Formula; Symmetry; Case; Method; Remark; Result
Mg2PtO4; Cmmm; -; DFT (PBEsol); -; atomic volume 11.1 Å³ per atom
RbNiO6I; P312; at 1.5 gigapascals; DFT (PBEsol); doubtful; hole effective mass mh* harmonically averaged over directions 4.010 m_e
TaNb2CN2; P-3m1; -; DFT (PBEsol); -; formation energy from the elements -1.00 eV atom⁻¹
Mg3SnSe2Te2; R3m; -; DFT (PBEsol); -; formation energy from the elements -0.83 eV atom⁻¹